{"compound": "an O vacancy near the interface of orthorhombic Hf0.5Zr0.5O2(100) on amorphous SiO2", "system": "3.0 Å into the orthorhombic Hf0.5Zr0.5O2 from interface 1", "method": "HSE06", "remark": "one site in one model; a nearby site is lower; a lower state of another sort isn't counted; this method missed its lab check", "defect charge transition energy (+2/+1) above the valence band edge of orthorhombic Hf₀.₅Zr₀.₅O₂ [eV]": 4.06}
{"compound": "an O vacancy near the interface of orthorhombic Hf0.5Zr0.5O2(100) on amorphous Al2O3", "system": "3.9 Å into the amorphous Al2O3 from interface 2, at a site bonded to 3 Al", "method": "TASK", "remark": "one site in one model; a metastable level in HSE06; not converged with the cell's size; the same calculation in HSE06 missed its lab check", "defect charge transition energy (+1/0) above the valence band edge of orthorhombic Hf₀.₅Zr₀.₅O₂ [eV]": 3.03}